With r2SCAN, we obtain for AlInNa2Se4 in I-42m, no. 121 an E_f of -1.1 eV/atom.

With r2SCAN, we obtain for Co2MnSc in Fm-3m, no. 225 an E_f of -0.2 eV/atom.

With HSE06, we obtain for Ta4Mn5O15 in P3c1, no. 158 an E_f of -2.6 eV/atom.

With r2SCAN, we obtain for Ti12Li8B32Cl in R-3m, no. 166 an E_f of -0.9 eV/atom.

Calculations on ZnCuAgSiSe4 in I-4, no. 82 with HSE06 yield an E_f of -0.5 eV/atom.

With r²SCANh, we obtain for Sn16Mg15GeBP31 in P1, no. 1 an E_f of -0.4 eV/atom.

With r²SCAN+rVV10, we obtain for Be2Se3 in Pnma, no. 62 (NM calculation) an E_f of -0.6 eV/atom.

With r²SCAN+rVV10, we obtain for MgHg2Se2S in Cmc21 an E_f of -0.7 eV/atom.

With r2SCAN, we obtain for thortveitite-type In2Ge2O7 an E_f of -1.8 eV/atom.

With r²SCAN+rVV10, we obtain for Hf4Sc10CsTe24 in C2/m, no. 12 an E_f of -1.3 eV/atom.

With r2SCAN, we obtain for FeAgSe2 in Pna21, no. 33 an E_f of -0.3 eV/atom.

With r2SCAN, we obtain for ZnCuNaSiS4 in I-4, no. 82 an E_f of -0.8 eV/atom.

With r²SCANh, we obtain for Ir3RuNa4Ge4 in P-42m, no. 111 an E_f of -0.4 eV/atom.

With r²SCAN+U, we obtain for V9Ni4O27 in P-1, no. 2 an E_f of -2.1 eV/atom.

Calculations on Hf4Ge5Se5 in I4mm, no. 107 with r²SCAN+rVV10 yield an E_f of -0.9 eV/atom.

With r²SCAN+rVV10, we obtain for Al2BeLi2Cs2As4 in Ibam, no. 72 an E_f of -0.7 eV/atom.

Calculations on Ta2Ni2Mg2O9 in P-3c1, no. 165 with HSE06 yield an E_f of -2.6 eV/atom.

With r²SCAN+U+rVV10, we obtain for Bi2CoO7S in Pbcm, no. 57 an E_f of -1.5 eV/atom.

With r2SCAN, we obtain for W8O25 in P-4, no. 81 an E_f of -2.2 eV/atom.

Calculations on Sn20Zn19CdN40 in P1, no. 1 with HSE06 yield an E_f of 0.0 eV/atom.

Calculations on TiPbI6 in P-3m1, no. 164 with r²SCAN+rVV10 yield an E_f of -0.8 eV/atom.

Calculations on Nb7Ir22Zn7 in C2/m with r2SCAN yield an E_f of -0.5 eV/atom.

With r2SCAN, we obtain for Sr2Si3O8 in P21/c, no. 14 an E_f of -3.2 eV/atom.

Calculations on CH in P-3m1, no. 164 with r2SCAN yield an E_f of -0.1 eV/atom.